low-density a-InGaZnO4 (ρ = 5.53 g/cm³), O atom (bonded to 2 In and 1 Ga; 3.53 Å from the defect) at an O vacancy holding one H (charge +1; as H on metal; the missing O was bonded to 3 In and 1 Zn; nearest metals In at 1.8 Å, In at 2.5 Å, In at 2.8 Å, In at 2.9 Å and Zn at 3.0 Å)
functional: r²SCAN
remark: such values missed their lab check; a learned potential made the glass
oxygen-17 quadrupolar coupling C_Q: 4.88 MHz
electric field gradient asymmetry parameter: 0.22